HSE06+D3(BJ) predicts that Zr₂Pt₂Se₅Te₃ (P3m1) ((0001) in-plane biaxial strain of +2.4%) has a DOS near EF (about ±0.4 eV) of 0.235 states/eV per atom. PBEsol+SOC gives NiTi2S4 (C2/m) a DOS near EF (about ±0.4 eV) of 0.446 states/eV per atom. TM predicts that In₅AlP₂As₄ (P4mm) has a DOS near EF (about ±0.4 eV) of 0.439 states/eV per atom. DFT-PBEsol predicts that Ti₅Co₆Ni (Immm) (under an applied pressure of 3 GPa) has a DOS near EF (about ±0.4 eV) of 0.795 states/eV per atom. DFT-HSE06 gives NbMo2Mn6Si3 (C2/m) a DOS near EF (about ±0.4 eV) of 0.536 states/eV per atom. SOGGA predicts that FeIr₆Al (P4/mmm) (up-up-down spin configuration) has a DOS near EF (about ±0.4 eV) of 0.949 states/eV per atom, a spin polarization near EF of 5.45 % and a largest on-site spin moment of 2.250 Bohr magnetons. OFR2 gives Pd₃PtCu₄ (P4/mmm) (P4/mmm atomic arrangement with 33% mixed pairs) a DOS near EF (about ±0.4 eV) of 1.138 states/eV per atom. DFT-PBEsol gives Mn2IrO4 (Cmmm) a DOS near EF (about ±0.4 eV) of 0.284 states/eV per atom, a spin polarization near EF of 62.25 % and a largest on-site spin moment of 3.794 Bohr magnetons.